First-principles data

Crystal & System & Functional & Remark & Result \\
\hline
Y–Y pair (neutral atoms, isolated) & lowest electronic state found, spin-unrestricted & scalar-relativistic PBE0 & unlike r2SCAN's & excess of α over β electrons at an interatomic distance of 1.8 Å 0.00; excess of α over β electrons at an interatomic distance of 2.4 Å 0.00 \\
AlH3 adsorbed on Al-terminated RuAl(100) & - & r2SCAN+rVV10//rev-vdW-DF2 & the same calculation in rev-vdW-DF2 missed its lab check on binding energies & adsorption free energy in the harmonic approximation at 200 °C and 10 Pa -1.39 eV; adsorption free energy in the harmonic approximation at 300 °C and 10 Pa -1.13 eV; adsorption free energy in the harmonic approximation at 400 °C and 10 Pa -0.88 eV \\